First-principles data

Compound  Symmetry  Functional  Remark  Average electronic part of the relative permittivity  experimental value
zinc-blende CdS  F-43m  DFT (PBEsol)  doubtful  6.479  electronic permittivity 5.27 (zincblende)